1. bilayer of boron phosphide on WSSe (S-W-Se from the bottom) in AbA Cb stacking, anion positions in capital letters, lowest plane first, strained to remove the lattice mismatch: rev-vdW-DF2 (remark: not checked against measurements; sensitive to the choice of valence shells) relative energy with respect to AbA Ba stacking -23.52 meV per unit cell, d_int (distance between the layers' facing atomic planes) 3.386 angstrom